When the elementary step H2O* + Cl* → HCl* + OH* on Ru(0001) is calculated with optB88-vdW//rev-vdW-DF2 (remark: not checked against measurements), the ΔE of reaction with adsorbates at infinite separation is 1.43 eV.
We ran rev-vdW-DF2 on the surface reaction MoCl(ads) → Mo(ads) + Cl(ads) on Mo(111) (remark: this method puts whole depositions too far uphill) and found that its ΔE of reaction with adsorbates at infinite separation is 0.15 eV.